Simulation summary

Compound; Space group; Case; Theory; Result; expt.
Si2SeS3; P2221, no. 17; -; the Bethe-Salpeter equation (on r²SCAN's bands); binding energy of the lowest singlet exciton by the Bethe-Salpeter equation 0.234 eV; -
strontium magnesium hydride (Sr2MgH6); P-3m1, no. 164; -; the Bethe-Salpeter equation (on r²SCAN's bands); "binding energy of the lowest singlet exciton by the Bethe-Salpeter equation 0.310 eV; height of the first bright exciton above the lowest singlet 163 meV; separation of the lowest singlet from the first that isn't dark 163 meV; total oscillator strength of the first bright exciton 3.09 per nm³; best-polarised oscillator strength of the first bright exciton 9.3 per nm³"; -
cesium rubidium copper oxide (CsRbCu2O2); Amm2, no. 38; -; the Bethe-Salpeter equation (on r²SCAN's bands); "binding energy of the lowest singlet exciton by the Bethe-Salpeter equation 0.636 eV; height of the lowest singlet exciton above the lowest triplet 112.4 meV"; -
copper mercury aluminum bromide (CuHgAlBr6); C2, no. 5; -; the Bethe-Salpeter equation (on r²SCAN's bands); "binding energy of the lowest singlet exciton by the Bethe-Salpeter equation 0.668 eV; height of the first bright exciton above the lowest singlet 168 meV; total oscillator strength of the first bright exciton 0.10 per nm³; height of the lowest singlet exciton above the lowest triplet 52.8 meV"; -
calcium dibromide; R-3m, no. 166; -; the Bethe-Salpeter equation (on r²SCAN's bands); "binding energy of the lowest singlet exciton by the Bethe-Salpeter equation 1.094 eV; height of the first bright exciton above the lowest singlet 0.000 meV; total oscillator strength of the first bright exciton 1.14 per nm³"; -
HgHCO3; P21/c, no. 14; -; the Bethe-Salpeter equation (on r²SCAN's bands); "binding energy of the lowest singlet exciton by the Bethe-Salpeter equation 0.969 eV; height of the first bright exciton above the lowest singlet 0.000 meV; separation of the lowest singlet from the first that isn't dark 0.000 meV; total oscillator strength of the first bright exciton 6.70 per nm³; best-polarised oscillator strength of the first bright exciton 20.1 per nm³; height of the lowest singlet exciton above the lowest triplet 746.9 meV"; -
CsAuS; Cmcm; -; the Bethe-Salpeter equation (on r²SCAN's bands); "binding energy of the lowest singlet exciton by the Bethe-Salpeter equation 0.428 eV; separation of the lowest singlet from the first that isn't dark 0.000 meV; height of the lowest singlet exciton above the lowest triplet 18.2 meV"; -
BaCa(O2)2; C2/m, no. 12; -; the Bethe-Salpeter equation (on r²SCAN's bands); "binding energy of the lowest singlet exciton by the Bethe-Salpeter equation 0.973 eV; height of the lowest singlet exciton above the lowest triplet 981.1 meV"; -
disodium telluride; Fm-3m, no. 225; -; the Bethe-Salpeter equation (on r²SCAN's bands); "binding energy of the lowest singlet exciton by the Bethe-Salpeter equation 0.260 eV; height of the first bright exciton above the lowest singlet 0.000 meV; separation of the lowest singlet from the first that isn't dark 0.000 meV; total oscillator strength of the first bright exciton 2.36 per nm³; best-polarised oscillator strength of the first bright exciton 2.4 per nm³"; -
sinoite (disilicon dinitride oxide); -; -; the Bethe-Salpeter equation (on r²SCAN's bands); "binding energy of the lowest singlet exciton by the Bethe-Salpeter equation 0.564 eV; height of the lowest singlet exciton above the lowest triplet 122.1 meV"; -
NaCl-type lithium hydride; -; -; the Bethe-Salpeter equation (on r²SCAN's bands); "binding energy of the lowest singlet exciton by the Bethe-Salpeter equation 0.340 eV; height of the first bright exciton above the lowest singlet 0.000 meV; total oscillator strength of the first bright exciton 9.57 per nm³; best-polarised oscillator strength of the first bright exciton 9.6 per nm³"; exciton binding energy = 42 meV (Wannier-Mott exciton)
RbKCeTeO6; R3, no. 146; -; the Bethe-Salpeter equation (on r²SCAN's bands); "binding energy of the lowest singlet exciton by the Bethe-Salpeter equation 1.739 eV; height of the first bright exciton above the lowest singlet 307 meV; total oscillator strength of the first bright exciton 0.20 per nm³; height of the lowest singlet exciton above the lowest triplet 263.7 meV"; -
BaSiN2; Cmce, no. 64; gap: G0W0; the Bethe-Salpeter equation (on r²SCAN's bands); "binding energy of the lowest singlet exciton by the Bethe-Salpeter equation 0.428 eV; height of the first bright exciton above the lowest singlet 222 meV; separation of the lowest singlet from the first that isn't dark 222 meV; height of the lowest singlet exciton above the lowest triplet 59.1 meV"; -
LiPHF5; P1, no. 1; gap: G0W0; the Bethe-Salpeter equation (on r²SCAN's bands); "binding energy of the lowest singlet exciton by the Bethe-Salpeter equation 3.025 eV; height of the first bright exciton above the lowest singlet 0.000 meV; separation of the lowest singlet from the first that isn't dark 0.000 meV; total oscillator strength of the first bright exciton 3.06 per nm³; best-polarised oscillator strength of the first bright exciton 9.2 per nm³; height of the lowest singlet exciton above the lowest triplet 1052.1 meV"; -
Ba2H3Cl; P-3m1, no. 164; -; the Bethe-Salpeter equation (on r²SCAN's bands); "binding energy of the lowest singlet exciton by the Bethe-Salpeter equation 0.339 eV; height of the first bright exciton above the lowest singlet 0.000 meV; height of the lowest singlet exciton above the lowest triplet 40.4 meV"; -
Hg5Sn2F12; P-1; -; the Bethe-Salpeter equation (on r²SCAN's bands); "binding energy of the lowest singlet exciton by the Bethe-Salpeter equation 0.847 eV; height of the first bright exciton above the lowest singlet 0.000 meV; separation of the lowest singlet from the first that isn't dark 0.000 meV; total oscillator strength of the first bright exciton 3.67 per nm³; best-polarised oscillator strength of the first bright exciton 11.0 per nm³; height of the lowest singlet exciton above the lowest triplet 480.1 meV"; -